Mg₃Zn₂In(110) surface [P4/mmm, no. 123], 4.6 Å film by HISS (remark: doubtful: it includes the strain energy of another functional's geometry) => surface energy γ 0.7 J/m²
Mo₂FeB₂ [P4/mbm, no. 127], aluminum on the boron site, 1 in 12 by DFT-PBEsol => density of electronic states g(E) within roughly 0.4 eV on either side of the Fermi level 0.572 states/eV per atom, spin polarization near the Fermi level -22.65 %, net μ_spin per cell 10.63 μB, highest spin magnetic moment among all atomic sites 1.720 μB
YScIr(001) surface [Pnma, no. 62], 4.3 Å film by DFT-HSE06 => calculated electronic band gap 0.0 eV
AgCu₁₉ [P1̄, no. 2] by DFT-r2SCAN => density of electronic states g(E) within roughly 0.4 eV on either side of the Fermi level 0.281 states/eV per atom